First-principles data

| Crystal | Symmetry | Case | Functional | Remark | Result | observed |
|---|---|---|---|---|---|---|
| Cd3HgSe4 | Amm2 | - | r2SCANh | - | calculated smallest valence-to-conduction band gap at the same k-point 1.022 eV | - |
| AgAuAl<sub>2</sub>S<sub>4</sub> | P222<sub>1</sub> | at the lattice parameters of AgAuGa<sub>2</sub>S<sub>4</sub> | DFT (LDA) | doubtful | directionally averaged hole effective mass (harmonic mean) 0.725 mₑ | - |
| ω-Ti | - | - | DFT-r2SCAN | doubtful: the average over energy may be far from the value at the Fermi level itself, and can even change the other way | density of states N(E) averaged over approximately E<sub>F</sub> ± 0.2 eV 0.841 states/eV per atom | - |
| In<sub>4</sub>AlP<sub>3</sub>Sb<sub>2</sub> | I-4m2 | - | DFT-r2SCAN | - | average volume per atom 28.2 Å³ per atom | - |
| SnGeSe | P4/nmm | - | WC | doubtful: it includes the strain energy of another functional's geometry | E<sub>form</sub> -0.08 eV/atom | - |
| ordered MgS<sub>0.25</sub>Se<sub>0.75</sub> | P3m1 | - | PET-OMat-S (machine-learned potential) | - | bulk modulus B<sub>0</sub> 47 GPa | - |
| Ca<sub>4</sub>AsS<sub>2</sub>Cl | I4/mmm | - | DFT-HSE06 | - | E<sub>form</sub> -2.04 eV/atom | - |
| YTa4Mn5 | P4/mmm | - | MS-PBEl | doubtful: it includes the strain energy of another functional's geometry | E<sub>form</sub> -0.10 eV/atom | - |
| SrAuAs | P-6m2 | (0001) plane strained biaxially by +2.4%, remaining dimensions unchanged | LDA (VWN) | - | calculated E<sub>gap</sub> 0.00 eV | - |
| C<sub>6</sub>Al<sub>2</sub>Cl<sub>10</sub>N<sub>2</sub>S<sub>4</sub> | P-1 | under uniaxial strain of +2% in the [001] direction | DFT (LDA) | - | calculated E<sub>gap</sub> 0.85 eV | - |
| Sc<sub>2</sub>MnNi<sub>3</sub> | Cmmm | under uniaxial strain of +1.6% in the [001] direction | DFT-r2SCAN | - | net magnetization 0.74 μB per atom | - |
| CoIn2 | Fddd | +1.5% uniaxial strain along [001] | DFT-r2SCAN | - | longest Co bond length in the first coordination shell 2.749 Å; average strain perpendicular to the loading direction -0.328 % | - |
| VCo<sub>2</sub>Pb | I4/mmm | at the lattice parameters of VCo<sub>2</sub>Ge | DFT (LDA) | - | density of states N(E) averaged over approximately E<sub>F</sub> ± 0.2 eV 1.492 states/eV per atom; Fermi-surface average of v<sub>F</sub> 1.532 10⁵ m/s; spin polarisation near the Fermi level -13.87 %; largest atomic spin magnetic moment 0.443 μ_B | - |
| AlGaTe2 | Cm | -3% biaxial strain in the (001) plane | GLLB-SC | - | directionally averaged hole effective mass (harmonic mean) 0.395 mₑ | - |
| ordered Sr<sub>0.5</sub>Ca<sub>0.5</sub>Te<sub>2</sub> | P4/nbm | under uniaxial strain of +1.6% in the [110] direction | DFT-HSE06 | - | lattice constant a 6.997 Å; lattice constant c 8.202 Å; mass density 5.278 g/cm³; ⟨d<sub>NN</sub>⟩ 2.978 Å; minimum distance from Ca to its nearest neighbors 3.326 Å; longest Ca bond length in the first coordination shell 3.347 Å | - |
| C<sub>4</sub>H<sub>6</sub>I<sub>2</sub>N<sub>2</sub>Zn | Cmcm | pressurized to 2 GPa | rVV10 | - | min. optical phonon freq. at Γ (imag. as negative) -223.5 cm^-1 | - |
| Mg<sub>5</sub>Cd | Amm2 | - | PET-OMAD-S (machine-learned potential) | - | E<sub>form</sub> -0.04 eV/atom | - |
| BeCu<sub>4</sub>S<sub>5</sub> | R3m | (11-20) plane strained biaxially by +1%, remaining dimensions unchanged | PBEsol+DMFT | - | largest local d moment surviving at long times in the paramagnet 0.033 μ_B; max. d-shell μ<sub>inst</sub> 0.562 μ_B; quasiparticle mass enhancement 1/Z 1.039 | - |
| Mg<sub>7</sub>S<sub>2</sub>Te<sub>5</sub> | R3m | - | DFT-r2SCAN | - | average volume per atom 30.3 Å³ per atom | - |
| YGaSn | P6/mmm | - | DFT-PBEsol | - | density of states N(E) averaged over approximately E<sub>F</sub> ± 0.2 eV 0.461 states/eV per atom | - |
| FeCoPt5 | R3m | +1% uniaxial strain along [0001] | DFT-PBEsol | - | lattice constant a 2.707 Å; lattice constant c 46.82 Å; mass density 18.28 g/cm³; ⟨d<sub>NN</sub>⟩ 2.621 Å; minimum distance from Co to its nearest neighbors 2.585 Å; longest Co bond length in the first coordination shell 2.707 Å | - |
| HfScLiCuSn<sub>4</sub> | Pmm2 | - | DFT-r2SCAN | - | E<sub>form</sub> -0.33 eV/atom | - |
| KScTe<sub>2</sub> | R-3m | at the lattice parameters of RbScTe<sub>2</sub> | HSE12 | - | calculated E<sub>gap</sub> 1.90 eV | - |
| Cs<sub>3</sub>RhClF<sub>5</sub> | Cm | - | DFT-PBEsol | doubtful | electron effective mass 3.87 mₑ | - |
| Ba<sub>2</sub>Pd<sub>3</sub>SiZn<sub>4</sub> | C222 | - | OFR2 | doubtful: it includes the strain energy of another functional's geometry | E<sub>form</sub> -0.42 eV/atom | - |
| Rb3NiO2 | P42/mnm | +1.5% uniaxial strain along [110] | DFT-PBEsol | - | net magnetization 0.17 μB per atom | - |
| FeSn<sub>2</sub> | Fddd | - | DFT-r2SCAN | - | spin polarisation near the Fermi level -20.52 %; Hill shear modulus 40.47 GPa; aggregate Young's modulus Y (VRH) 103.6 GPa; largest atomic spin magnetic moment 2.672 μ_B; Poisson's ratio (Voigt–Reuss–Hill average) 0.280; longitudinal sound speed in the polycrystalline material 4.008 km s⁻¹ | FeSn2 (tetragonal, I4/mcm): ordered moment 1.6 μB (for Fe, neutron diffraction) |
| CdPb<sub>4</sub>S<sub>4</sub>Se | R3m | at the lattice parameters of MgPb<sub>4</sub>S<sub>4</sub>Se | DFT-HSE06 | - | ⟨d<sub>NN</sub>⟩ 2.901 Å; average distance from the Cd site to its 6 nearest neighbors 2.815 Å | - |
| Pt<sub>3</sub>Ni<sub>2</sub>CuAl<sub>6</sub> | Cmmm | - | PET-OMat-S (machine-learned potential) | - | Hill shear modulus 45.20 GPa; aggregate Young's modulus Y (VRH) 124.1 GPa; Poisson's ratio (Voigt–Reuss–Hill average) 0.373; longitudinal sound speed in the polycrystalline material 4.872 km s⁻¹; shear sound speed (polycrystalline) 2.195 km s⁻¹; θ<sub>D</sub>^el 308.1 K | - |
| Y<sub>2</sub>Ni<sub>4</sub>AlSi<sub>3</sub> | P-4m2 | - | PBEsol+SOC | - | density of states N(E) averaged over approximately E<sub>F</sub> ± 0.2 eV 0.544 states/eV per atom | - |
| SrCaPd<sub>2</sub>In<sub>4</sub>Si<sub>2</sub> | C2 | - | optB88-vdW | - | density of states N(E) averaged over approximately E<sub>F</sub> ± 0.2 eV 0.281 states/eV per atom | - |
| FrRb<sub>2</sub>Ag<sub>3</sub>Sb<sub>2</sub> | R-3m | - | DFT-r2SCAN | - | bulk modulus B<sub>0</sub> 19 GPa | - |